Q: What does LDA give for Al,H-codoped polar orthorhombic ZrO₂ (Pca2₁) with Al on 3.12% of cation sites and H on 1.56% of anion sites (fully relaxed, one Zr₃₁AlO₆₃H SQS, uniform shift-across (SA) switching path through Pbcm, O passing through the cation planes) (remark: the same calculation in r2SCAN+rVV10 missed its lab check; real films switch at far lower fields)?
A: The intrinsic switching field from the maximum slope of the energy path, forward is 14.1 MV/cm and the intrinsic Ec from the steepest slope of the path (backward) is 11.9 MV/cm.

Task: estimate the optB88-vdW//rev-vdW-DF2 result for MoO₂I₂* → MoO₂I* + I* on Mo(111) (remark: this method puts whole depositions too far uphill; a bond is so stretched that an adsorbate may be little more than its pieces; a pose with a barely broken bond is lower).
Answer: energy change of the surface reaction, each species adsorbed on its own -0.16 eV

Q: What does ωB97M(2) with measured sublimation enthalpies and rev-vdW-DF2's formation energy of the solid give for the reaction ScCp2Cl(g) + 5/14 Si3H8(g) → ScSi(s) + 2 CpH(g) + 1/14 SiCl2(g) + 6/7 HCl(g) (remark: the same calculation in ωB97M-V missed its lab check)?
A: The ΔHr at 298 K is 2.46 eV.

Q: What does harmonic transition-state theory on RPBE//rev-vdW-DF2 give for OCHC(C)CHO* → CHC(C)CHO* + O* on Ir(100)?
A: The log₁₀ of the forward rate constant kf (s⁻¹) at 200 °C is -1.7, the log₁₀ of the forward rate constant kf (s⁻¹) at 300 °C is 1.0, the log₁₀ of the forward rate constant kf (s⁻¹) at 400 °C is 3.0 and the base-10 logarithm of the per-site reverse rate constant in s⁻¹ at 300 °C and unit coverages is 5.4.